Computed values

orthorhombic Al3Ni intermetallic (Pnma, no. 62), rearranged defect that replaces one Al with N / r2SCAN meta-GGA (remark: not checked against measurements) / formation energy relative to that of interstitial N next to a vacancy of Al, vacancy on the 8d Al site: -0.67 eV